DFT results

With PET-OMat-S (machine-learned potential), we obtain for double perovskite Ca₂FeOsO₆(010) surface (d_slab = 8.3 Å) a surface energy of 1.18 J/m². With PBEsol, we obtain for the (110) surface of Al2Se3 (space group Imm2) (10.9 Å film) a surface energy of 0.46 J/m².